DFT results

- Ir2PtNiAl4 [P4mm], Co substituting for Ir (8-fold site), 1 in 8: DFT (LDA) (remark: doubtful: it includes the strain energy of another functional's geometry) ΔE_sub 0.63 eV
- Cu2MoCl6 [R3], sheet, 2 layers: r²SCAN+D3(BJ) cleavage energy 0.32 J m-2
- Nb2WS5Se [Cm], two-dimensional crystal, 1 layer: HSE06+D3(BJ) density of states within about 0.2 eV of the Fermi energy 0.485 states/eV per atom
- HgZn2SeTe2 [P1], neutral tellurium vacancy (V_Te) (site 1 of 4), 24-atom cell, from the pure elements: DFT-r2SCAN formation energy 1.73 eV
- indium hafnium tin oxide (In4HfSn2O12) [P1]: DFT-HSE06 (remark: doubtful: it includes the strain energy of another functional's geometry) mixing energy relative to In4Sn3O12 and In4Hf3O12 in the P1 structure -7.278 meV/atom
- intermetallic Ag2Cu2Al3 [R3m], neutral copper vacancy (V_Cu) (next to 6 Al and 6 Cu), 28-atom cell: DFT-PBEsol density of states within about 0.4 eV of the Fermi energy 0.293 states/eV per atom
- yttrium tantalum niobium oxide (Y2TaNbO8) [C2]: DFT-PBEsol reciprocal of the direction-averaged inverse hole effective mass 1.801 m0
- ZrCoSiGe [R3m], arsenic-on-silicon substitution (As_Si), 25% As: LDA (VWN) density of states within about 0.4 eV of the Fermi energy 0.530 states/eV per atom
- cubic double perovskite Ba2UZnO6, neutral uranium vacancy (V_U), 40-atom cell: DFT-HSE06 (remark: doubtful: the moment doesn't fit the electron count, so bands are partly filled on this k-mesh) calculated widest DOS gap near the Fermi level E_F 2.614 eV, calculated HOMO-LUMO gap 0.000 eV, total spin magnetic moment of the cell 1 μ_B, max. atomic spin moment m_s 0.055 μ_B
- B19 TiAu [Pmma], (100) surface, 18.4 Å film: DFT-r2SCAN magnetic moment per atom 0.65 μB per atom
- (010)-oriented intermetallic CrPd2Au6 surface [C2/m], 6.0 Å film: PET-OMat-S (machine-learned potential) (remark: not the ground state) surface energy σ 1.14 J m-2
- tin telluride (Sn5Te6) [C2/m], selenium-on-tellurium substitution (Se_Te) (site 1 of 2), 1 in 18: DFT-HSE06 ΔE_sub -0.23 eV
- lithium strontium ruthenium oxide (LiSr2RuO6) [I4/m]: DFT-PBEsol (remark: doubtful) arithmetic mean of the Voigt and Reuss shear moduli 36.91 GPa, VRH-averaged elastic modulus E 98.29 GPa, C11 174.7 GPa, C12 51.77 GPa, C13 73.64 GPa, C33 130.1 GPa
- K3BiO4 [P-1], neutral O interstitial, 32-atom cell, from the pure elements: DFT-PBEsol formation energy 0.47 eV
- Ac2SiBr2 [P-3m1]: HSE06+D3(BJ) calculated minimum vertical band gap 0.893 eV
- beta1-K2ThF6, oxygen-on-fluorine substitution (O_F) (10-fold site), 5.56% O: DFT-HSE06 lattice constant a 6.663 Å, unit-cell parameter c 3.832 Å, average bond length at the dopant site (10 nearest neighbors) 2.656 Å, per-atom volume change ΔV/V_0 0.850 %
- Ga2AlSb3 [P63mc], neutral Sb vacancy (next to 3 Al and 1 Ga), 36-atom cell, from the pure elements: r²SCAN+D3(BJ)-ATM formation energy 3.80 eV
- As [P-3m1]: rVV10 density of states within about 0.2 eV of the Fermi energy 0.155 states/eV per atom, avg. Fermi velocity v_F 5.844 10⁵ m/s
- intermetallic RuCoAl [F-43m], neutral ruthenium vacancy (V_Ru), 24-atom cell, from the pure elements: DFT-HSE06 (remark: doubtful: it includes the strain energy of another functional's geometry) formation energy 2.06 eV
- rhodium nickel tin germanide (Rh8Ni6SnGe) [Cmmm]: DFT-r2SCAN (remark: doubtful) bulk modulus K 220 GPa
- Hf6Te7Se5 [Pm]: DFT (LDA) (remark: doubtful: it includes the strain energy of another functional's geometry) mixing energy relative to HfSe2 and HfTe2 in the R-3m structure 10.88 meV/atom
- GdRu2B2 [Fddd], (001) surface, 4.9 Å film: DFT-r2SCAN magnetic moment per atom 1.42 μB per atom
- (110)-oriented TiSnS3Se surface [Imm2], 5.0 Å film: DFT-HSE06 work function 5.09 eV
- ZnCN2 (zinc cyanamide) [I-42d], (110)-oriented surface, 12.4 Å film: HISS calculated minimum vertical band gap 5.508 eV
- beta-As2Te3 [R-3m], Mn substituting for As, 1 in 14: rVV10 total spin magnetic moment of the cell 4 μ_B, max. atomic spin moment m_s 3.686 μ_B
- Pt2GeBi [Pbcm], (100) surface, 7.8 Å film: r²SCAN+SOC surface energy σ 0.34 J m-2
- MnN2Cl2 [C2/m], neutral chlorine-on-nitrogen antisite (Cl_N), 35-atom cell: DFT (LDA) (remark: not the ground state) total spin magnetic moment of the cell 37 μ_B, max. atomic spin moment m_s 4.521 μ_B
- Ir3Cu2 [R-3m]: MACE-MPA-0 (machine-learned potential) mean atomic volume 13.7 Å³ per atom
- Y6In2N [Fm-3m], (111) surface, 22.1 Å film: r²SCAN+D3(BJ)-ATM calculated electronic band gap 0.00 eV
- potassium lithium hafnium selenide (K2Li2HfSe4) [C2/m], (010)-oriented surface, 6.0 Å film: r²SCAN+rVV10+SOC (remark: doubtful: it includes the strain energy of another functional's geometry) surface energy σ 0.68 J m-2
- Ta3Al [Cmcm], (001) surface, 4.7 Å film: optB88-vdW work function 4.97 eV
- palladium platinum germanide (PdPtGe) [P6_3mc], arsenic-on-germanium substitution (As_Ge), 1 in 12: DFT-r2SCAN lattice constant a 4.098 Å, unit-cell parameter c 6.602 Å, average bond length at the dopant site (7 nearest neighbors) 2.517 Å, per-atom volume change ΔV/V_0 0.148 %